Calculated properties

adsorbate-free Au(111), Si atom (in C3H9Si; bonded to 3 C, and to Au of the surface) of the adsorbed product of the step SiMe3(NMe2) → SiMe3* + NMe2*, adsorbate coverage of 0.86 per nm² by r²SCAN on r²SCAN+rVV10 geometries (remark: the real surface's full reconstruction is left out; the product may have lower forms) => initial-state Bader charge of Si (no core hole) 2.56 e, Q_Bader of Si (final state, incl. core-hole charge) 1.47 e, adsorbate's uptake of Bader electrons in response to core ionisation (overstates the charge transfer) 1.09
Pd2Al3 [P-3m1], free-standing 0.52 nm thick (0001) film, 5 atomic layers, both faces Al-terminated and cut 1.02 Å above the next Pd layer, 300 K, current along [11-20] by RPBE on rescaled r²SCAN geometries (remark: not checked against measurements) => Sharvin conductance per unit width 4.69 G₀/nm, Sharvin conductance per unit area 0.695 ×10¹⁵ S/m², ratio of ballistic conductance per cross-sectional area to that of the bulk 1.27, ratio of electrical conductivity to that of the bulk for a common constant relaxation time 1.27
Si(100)-(2×1), with one Cl on each dimer atom, surface Si atom (bonded to Cl and 2 Si, and to O of the adsorbate; 1.9 Å below the adsorbate-free surface's top heavy atom) beside reacted HCHO (inserted into a surface Si-Si bond), coverage 0.85 per nm² by PBEsol ΔSCF on r²SCAN+rVV10 geometries (remark: other products may be lower) => Si 2p3/2 BE (vs. E_vac of the adsorbate-free surface, one-point calibration to experiment) 106.35 eV, ΔBE(Si 2p3/2) vs. the substrate peak 1.35 eV
hydrogen-terminated germanium (110) with one Ge-H bond per top-layer atom, etch step (*Ge)(*GeH)2Ge• + COF2(g) → (*Ge)(*GeH)2GeF + COF(g) (the dangling bond taking F from COF2), simulation cell of 1.36 nm² by rev-vdW-DF2//r²SCAN+rVV10 (remark: r2SCAN+rVV10 missed its lab check on barriers; semilocal DFT tends to lower or remove radicals' barriers) => intrinsic activation barrier (referenced to the adsorbed reactants) 1.08 eV, transition-state energy minus the sum of the isolated reactant energies 0.91 eV, energy barrier for the back reaction from the adsorbed product complex 0.64 eV, effective barrier (largest energy rise from an earlier to a later state along the pathway, including desorption) 1.08 eV
polar orthorhombic HfO2 [No. 29], F(O)–H(i) pair, defect charge -1, S = 1/2, O position (3 × Hf, d_avg = 2.10 Å), ~C1 point symmetry by HSE06 (remark: this charge is never the stable one; the electron may be partly the host's own) => sum of F atomic spin populations 0.04 electrons, sum of H atomic spin populations 0.09 electrons, sum of Hf atomic spin populations 0.58 electrons, sum of O atomic spin populations 0.29 electrons
amorphous 2:1:3 indium-gallium-zinc oxide, Zn atom (neighbours O at 1.92, 1.96 and 1.99 Å; H at 1.65 Å; nearest metal Zn at 2.59 Å; 1.65 Å from the defect) at interstitial H (charge -1; as H on metal; nearest metals Zn at 1.6 Å, Zn at 1.7 Å, Ga at 2.5 Å, Zn at 2.5 Å and Ga at 3.0 Å) by r2SCAN (remark: such values missed their lab check; a learned potential made the glass; usually not the lowest form at this charge) => ⁶⁷Zn quadrupole coupling constant (C_Q) 18.4 MHz, electric field gradient asymmetry parameter 0.46
amorphous 3:2:1 indium-gallium-zinc oxide, In atom (bonded to 5 O; 3.75 Å from the defect) at an O vacancy holding one H (charge +1; as H on metal; the missing O was bonded to 4 In; nearest metals In at 2.0 Å, In at 2.2 Å, In at 2.2 Å, In at 2.3 Å and Ga at 3.3 Å) by r2SCAN (remark: not checked against measurements; a learned potential made the glass; without the cell's charged background, about 0.2 eV higher per unit of positive charge; with the core hole its sign may differ) => initial-state In 1s core-level shift (CLS) from the mean In binding energy in the defect-free film -0.11 eV, initial-state ΔBE(In 1s) vs. the same atom without the defect 0.14 eV
HfCpCl2 adsorbed on Hf/N-terminated HfN(100) by rev-vdW-DF2 (remark: this method missed its lab check) => reaction energy to form it from solid hafnium and gaseous CH4, HCl and H2 -0.57 eV
gaseous Co(C17H23)2 (C17H23 has SMILES CC(C)(C)c1c[c-](C(C)(C)C)c2ccccc12), of the crystal in space group P21/c, Z = 4 (primitive cell) by r²SCAN on an unrelaxed geometry taken from a crystal => energy of the S = 3/2 state relative to the S = 1/2 state 41 kJ/mol, energy of the S = 5/2 state relative to the S = 1/2 state 357 kJ/mol
HfB2 [No. 191], Co(Hf), rich limits from the elemental reference phases or the onset of spontaneous vacancy formation, neglecting secondary compound phases by r2SCAN (remark: not checked against measurements; may not be converged with the cell's size) => defect formation energy of dissolved Co, Hf-rich chemical potentials, bulk Co reference 4.46 eV, defect formation energy of dissolved Co, B-rich chemical potentials, bulk Co reference 1.25 eV
non-crystalline In-Ga oxide of metal composition In:Ga = 1:5, O atom (bonded to 3 Ga; 2.82 Å from the defect) at an O vacancy with one H 2.2 Å away (charge -1; as H on metal; the missing O was bonded to 3 Ga; the metals nearest to the vacant site are Ga at 1.5 Å, Ga at 1.6 Å, Ga at 2.2 Å, In at 3.2 Å and Ga at 3.4 Å) by r2SCAN (remark: such values missed their lab check; a learned potential made the glass; metals trap two of the electrons, and in HSE06 such forms are almost never as stable as charge +1) => electric quadrupole coupling constant C_Q of the O-17 nucleus 4.97 MHz, electric field gradient asymmetry parameter 0.24
α-cristobalite SiO2(101) with a single-silanol density of 4.9 nm⁻², band of the Hf-O stretch of O bonded to Hf and Zn (mixed with the motion of the slab's own bonds; one mode per cell) at the reacting site after the step Hf-O-H* + ZnEt2 → Hf-O-ZnEt* + C2H6 (earlier: HfCl4 binds at O-H and loses Cl as HCl, then H2O replaces the grafted group's Cl with OH, releasing HCl (three times)), in-plane cell area of 1.6 nm² by rev-vdW-DF2 (remark: not checked against measurements; the product may have lower forms; less sure, as it couples to atoms that were held) => out-of-plane IR intensity per cell 10 km/mol
wurtzite GaN [No. 186], B(Ga)–S(N) pair, Cs-symmetric defect, net charge +1 by PBEsol at r²SCAN's lattice => mean separation of the defect's boron atom from 3 neighbouring nitrogen atoms 1.596 Å
As dangling bond (backed by one Al, one Ga and one In) with Se in place of the As near the interface of Al2O3 on As-terminated In0.5Ga0.5As(001), bottom As-terminated (001) In0.5Ga0.5As/Al2O3 interface #2, site 0.8 Å into In0.5Ga0.5As by r2SCAN (remark: one site in one model; shallow levels aren't counted) => thermodynamically stable charge state for all Fermi levels in the In0.5Ga0.5As gap 0.00 e
α-Al2O3 [No. 167], Br(O) by HSE06 (remark: a further charge may be stable; a lower state may be missing; this method missed its lab check) => minimum stable charge q_min -1 e
bixbyite In2O3, Be(In), charge +1, spin 1, on the In site with 6 O at a mean 2.19 Å, about C1 symmetry, nucleus: O with 4 In at 2.16 to 2.29 Å, 2.62 Å from the atom with the most spin by DD-PBE0 on HSE06 geometries (remark: a lower, rearranged state exists) => ¹⁷O A_iso -7.75 MHz, ¹⁷O anisotropic HFCC A_aniso (A∥ = A_iso + 2A_aniso) -8.86 MHz, eQV_zz/h at the ¹⁷O nucleus -1.29 MHz, Voronoi spin population of the atom 0.100 electrons
reaction W(C6H6)* + O* → W(cyclo[CCHCHCHCHCH])* + OH* on W(110) by r²SCAN+rVV10//rev-vdW-DF2 (remark: the same calculation in rev-vdW-DF2 missed its lab check; an adsorbate's ring lies on the surface, and has nearly left its metal; the barrier may be far too high, as the path may not begin at the reactant's lowest pose) => E_act vs. separately adsorbed reactants 2.16 eV
non-crystalline In-Ga oxide of metal composition In:Ga = 1:1, Ga atom (bonded to 5 O; to 6 O without the defect; 2.24 Å from the defect) at an O vacancy with one H 3.2 Å away (charge -1; as H on metal; the missing O was bonded to 1 In and 2 Ga; the metals nearest to the vacant site are In at 1.7 Å, Ga at 1.7 Å, Ga at 2.2 Å, Ga at 2.6 Å and Ga at 3.5 Å) by r2SCAN (remark: not checked against measurements; a learned potential made the glass; metals trap two of the electrons, and in HSE06 such forms are almost never as stable as charge +1; includes a lasting rearrangement of the glass; without the cell's charged background, about 0.2 eV higher per unit of positive charge; with the core hole its sign may differ) => initial-state Ga 1s core-level shift (CLS) from the mean Ga binding energy in the defect-free film 0.34 eV, initial-state ΔBE(Ga 1s) vs. the same atom without the defect 0.43 eV
otherwise H-covered 4H-SiC(11-20), reaction CH3Cl(g) → CH3* + Cl* (dissociative adsorption; CH3 goes to the C atom and Cl to the Si atom) at two bonded surface atoms (bare Si and bare C), 1.07 nm² cell by r²SCAN+rVV10 => change in outward dipole moment per cell from the initial surface to the transition state 0.35 e Å, Δμ⊥ of the cell (outward), products adsorbed relative to the surface before the step -0.05 e Å
MgO [Fm-3m], B on Mg's site next to Sc on Mg's site, charge -1, spin 1/2, about Cs symmetry, nucleus: Mg with 6 O at 2.01 to 2.40 Å and 1 B at 2.33 Å, 2.33 Å from the atom with the most spin, mean of 2 alike by r²SCAN on HSE06 geometries (remark: the isotropic part lacks core polarization) => isotropic HFCC of magnesium-25 -4.73 MHz, anisotropic ²⁵Mg hyperfine coupling constant b (A∥ = a + 2b) -0.67 MHz
an extra La atom in amorphous SiOₓ with x = 1.75, charge +1, Fermi level at mid-gap, mean over cells' lowest sites by PBEsol on r²SCAN geometries (remark: not checked against measurements; the glass is a bond-switching model) => solution energy referenced to bulk La -0.72 eV, dissolution energy with respect to a free La atom -5.46 eV
orthorhombic (Pca2_1) Hf0.5Zr0.5O2(001) ferroelectric capacitor with Ti-terminated TiN(111) electrodes at zero bias, 8 cation planes thick, ordered alloy, rock-salt TiN strained to fit the film, abrupt single-domain model, polarization counted from cubic fluorite, with Zr in place of all the outermost cations at its top interface, at the top electrode by RPBE on r²SCAN+rVV10 geometries (remark: the same calculation in r2SCAN+rVV10 missed its lab check; electrons in the film probably pin an interface's barrier; includes any change in the interface's bonding) => change in electron barrier height on polarisation reversal (pointing away from the electrode minus towards it) 0.56 eV
bare Ti(0001) substrate, ordered monolayer of the amine C12H27N (R-NH2 → RNH2*, R = dodecyl), molecular coverage 3.85 nm⁻², 2 per periodic cell by BEEF-vdW on rev-vdW-DF2 geometries (remark: not checked against measurements; r2SCAN+rVV10's magnetism here may be an artefact) => bare-substrate work function 4.53 eV
Ru(0001) with 1 ML of H in fcc sites, C atom (bonded to 3 H and C; one of 2 alike) of intact adsorbed SiH3(NEt2), adsorbate coverage of 0.99 per nm² by r²SCAN ΔSCF on r²SCAN+rVV10 geometries (remark: not checked against measurements; the hole is probably overscreened in this small cell) => core-level C 1s binding-energy shift (relative to C bonded to 3 H and C in gaseous SiH3(NEt2), after adding the adsorbate-free surface's work function) -0.66 eV, final-state (screening) part of the C 1s shift (relative to C bonded to 3 H and C in gaseous SiH3(NEt2), after adding the adsorbate-free surface's work function) -1.62 eV